{"formula": "Mo3Al", "sg": "#223", "case": "V_Al–B complex, B adjacent to 12 Mo", "xc": "r²SCAN+rVV10 on rescaled r²SCAN geometries", "remark": "not checked against measurements", "binding energy of interstitial boron to the vacancy excluding ZPE (positive for attraction) [eV]": 4.59, "B–vacancy binding energy (relative to interstitial B, positive for attraction, with r2SCAN ZPE correction) [eV]": 4.66}
{"formula": "Pd2Si (dipalladium silicide)", "sg": "#189", "case": "V_Si–B complex, lowest in energy of the symmetry-distinct Si sites, B–Pd coordination number 9", "xc": "r²SCAN+rVV10 on rescaled r²SCAN geometries", "remark": "not checked against measurements; includes the vacancy's move to another kind of site", "binding energy of interstitial boron to the vacancy excluding ZPE (positive for attraction) [eV]": 1.74, "B–vacancy binding energy (relative to interstitial B, positive for attraction, with r2SCAN ZPE correction) [eV]": 1.77}
{"formula": "ZrC", "sg": "Fm-3m", "case": "B trapped at a vacancy of Zr, B next to 4 C, host C displaced off the lattice sites", "xc": "RPBE on rescaled r²SCAN geometries", "remark": "not checked against measurements; the lone vacancy reconstructs, with host C displaced off the lattice sites", "binding energy of interstitial boron to the vacancy excluding ZPE (positive for attraction) [eV]": 3.54, "B–vacancy binding energy (relative to interstitial B, positive for attraction, with r2SCAN ZPE correction) [eV]": 3.58}